Q: What does DFT (PBEsol) give for monoclinic cobalt diantimonide (space group P21/c, No. 14) (+3% biaxial strain in the (001) plane, other dimensions held)?
A: The density of states within about 0.4 eV of the Fermi energy is 0.339 states/eV per atom, the E_strain is 29.30 meV atom⁻¹ and the average in-plane stress (σxx + σyy)/2 (tensile > 0) is 7.474 GPa.

Q: What does optB88-vdW give for Hf2WTiO8 (space group Cmm2, No. 35) (-2.4% uniaxial strain along [001])?
A: The density of states within about 0.4 eV of the Fermi energy is 0.362 states/eV per atom, the spin polarization near the Fermi level is 48.10 % and the maximum local spin moment is 0.959 μB.